Ga2SiS in I-42d by r²SCAN + SOC => depth of the split-off band below the valence-band maximum 0.056 eV, valence-band spin splitting 16 meV, coefficient α of the SOC-induced valence-band spin splitting 0.24 eV Å, magnitude of the conduction-band spin splitting 15 meV